Simulation summary

e + GeH3F → F + GeH3+ + 2e (dissociative ionization, gas phase) by r2SCAN-D4//ωB97X-D3(BJ) (remark: not checked against measurements) => thermodynamic energy threshold E_thr at 0 K 13.41 eV
the gas-phase dissociative electron attachment e⁻ + Si(GeH3)(OMe)3 → Si(GeH3)(OMe)2⁻ + OCH3 by PBE0-D3(BJ)//ωB97X-D3(BJ) (remark: not checked against measurements) => thermodynamic energy threshold E_thr at 0 K 3.19 eV